DFT results

DFT (PBEsol) gives P_Sc at the Σ5 (210)[001] STGB in L1₂ Al3Sc (one solute atom per 1.12 nm²) (remark: not checked against measurements; the solute relaxes over 1 Å off that site) a segregation energy from a substitutional site in bulk Al3Sc (negative if bound) (most stable site) of -1.34 eV.